Sc2TiSiO7 (Cm), +1% [100] uniaxial strain, lateral dimensions fixed / PBEsol / average distance from each atom to its closest neighbor 1.782 Å / minimum first-shell distance around Si 1.635 Å / maximum first-shell Si–neighbour separation r_max 1.670 Å
H2ZrMoO6 (R-3) / r2SCAN / harmonic mean of the directional hole effective masses 0.732 m₀